Computed values

1. TiCrC (space group R3m), (11-20) surface, 8.9 Å film: HSE06 (remark: doubtful: it includes the strain energy of another functional's geometry) γ<sub>surf</sub> 2.81 J m⁻²
2. (11-20) trigonal Ru<sub>2</sub>CaO<sub>6</sub> surface (space group P-31m), 5.2 Å slab: r²SCAN+D3(BJ) γ<sub>surf</sub> 0.89 J m⁻²
3. (001) orthorhombic MgB<sub>2</sub>C<sub>2</sub> surface (space group Pnnm), 5.5 Å slab: HSE06 γ<sub>surf</sub> 2.62 J m⁻²
4. Fe2Co5Ni2Si (space group P4/mmm), (110) surface, 5.2 Å film: PBEsol γ<sub>surf</sub> 2.61 J m⁻²